Ti2Sn3SSe9 [P1], neutral Se vacancy (site 7 of 9), 30-atom cell | HSE06+D3(BJ) | density of states within about 0.4 eV of the Fermi level 0.129 states/eV per atom